Compound; Case; Functional; Remark; Defect formation energy E_f for q = -1 [eV]; Defect formation energy E_f for q = -2 [eV]
O interstitial near the amorphous HfO2/amorphous InGa3Zn2O8 interface; 1.1 Å into the amorphous InGa3Zn2O8 from interface 1, bonded to 1 Hf + 1 O at charge +2, bonded to 1 Ga + 1 Hf + 1 In at charge -2, Fermi level at the VBM of amorphous InGa3Zn2O8, against O2 molecules; DFT-r2SCAN; "one site in one model; includes a wider rearrangement of the stack; not converged with the cell's size; not checked against measurements"; 2.02; 2.43